Calculations on GaBr2F (space group No. 52) with r²SCAN+rVV10 yield a distance between the nearest gallium and fluorine atoms of 1.89 angstrom and a distance between the nearest gallium and bromine atoms of 2.25 angstrom. With r2SCAN, we obtain for Ca2Ag2Sn (space group P4/mbm) a calculated bandgap of 0.00 eV.